DFT results

formula, space group, system, functional, result
Ge2STe, No. 160, +0.5% biaxial strain in the (10-10) plane, PBEsol, calculated E_gap 0.26 eV
Ge3SiO8, No. 10, +2.4% biaxial strain in the (010) plane, PBEsol, longest O bond length in the first coordination shell 1.991 Å; perpendicular strain ε⊥ along the (010) normal -1.323 %